loss of one H atom from adsorbed CH3CH(CH3)OH to the Mo(110) surface, leaving CH3CH(CH3)O* and H*, at a CH2CHCHCH2 precoverage of 1.8 per nm², slab area 1.12 × 10⁻¹⁴ cm² per cell by r2SCAN+rVV10//rev-vdW-DF2 (remark: the same calculation in rev-vdW-DF2 missed its lab check on clean surfaces' barriers; the layer has a lower arrangement that the search missed) => activation barrier from the adsorbed reactant 0.32 eV, energy of the transition state less that on the clean surface, both relative to the gas 0.27 eV
SiHCl3* → SiCl3* + H* on Br-precovered, Si-terminated NbSi2(10-12) (6.5 Br/nm²), slab area 1.53 × 10⁻¹⁴ cm² per cell by harmonic transition-state theory on RPBE//rev-vdW-DF2 (remark: the barrier may be too high, as the path starts above the reactants' lowest state; the surface itself rearranges; the layer rearranges into a higher form than its reference, and a lower one may exist; may be too fast, as any rise to the separated fragments isn't counted) => log10 of the reaction probability per collision from the gas (300 °C, if the layer doesn't block it) -27.1